{"compound": "clean (0001) surface of ruthenium", "system": "reaction C8H17S* + H2O → OctSH + OH* at a full inhibitor layer of 1-octanethiol (bound by OctSH → C8H17S* + ½ H2; 5.7 per nm²), slab cell with a surface area of 1.57 nm²", "method": "r2SCAN+rVV10", "Bader charge of the reacting S atom at the transition state [e]": -0.18, "Bader charge of the reacting O atom at the transition state [e]": -1.13, "Bader charge of the reacting H atom at the transition state [e]": 0.19}